[DD-PBE0 on HSE06 geometries] bixbyite In2O3 (space group No. 206), pair made of N at the O position and Zn at the In position, q = +2, S = 1, 6-coordinate In site, mean In–O distance 2.19 Å, near-C1 symmetry: net spin magnetization summed over all In sites = 0.05 electrons, net spin magnetization summed over all N sites = 1.21 electrons, net spin magnetization summed over all O sites = 0.71 electrons, net spin magnetization summed over all Zn sites = 0.03 electrons